Computed values

| Compound | Symmetry | Case | Theory | Remark | ΔE_sub [eV] |
|---|---|---|---|---|---|
| delafossite CuInO2 | R-3m | Y substituting for In, 1 in 7 | DFT-LDA | doubtful: it includes the strain energy of another functional's geometry | -4.83 |
| tetragonal intermetallic WFe2Ni | P4/mmm | Co_Fe defect, site fraction 1/16 | DFT (PBEsol) | - | -0.09 |
| ZnCN2 | C2 | Ca substituting for Zn, 1 in 8 | r2SCAN meta-GGA | - | -2.64 |
| rhombohedral Pb4SnSSe4 | R3m | P_S defect, site fraction 1/4 | HSE06 hybrid DFT | doubtful | 1.65 |